Simulation summary

compound, symmetry, system, theory, "calculated direct gap Eg,dir [eV]", lab value
Ca2ZrTiO6 (calcium zirconium titanium oxide), #123, -, AM05+U, 2.279, -
β-gallium(III) selenide, #9, +1% uniaxial deformation along [010], DFT-PBEsol, 1.049, "unstrained Ga2Se3 (β, Cc): band gap = 1.98 eV (300 K, electrical)"